First-principles data

Within r2SCAN shifted to the HSE06 gap, BaC2O2N2 (R-3c) is found to have a refractive index at 589 nm (across c) of 1.90 and a refractive index at 589 nm (along c) of 1.59.
Within r2SCAN shifted to the HSE06 gap, Ag2SiF6 (C2/m) is found to have a refractive index at 589 nm (along b) of 1.54, a refractive index at 589 nm (at 13° from c) of 1.54 and a refractive index at 589 nm (at 52° from a) of 1.56.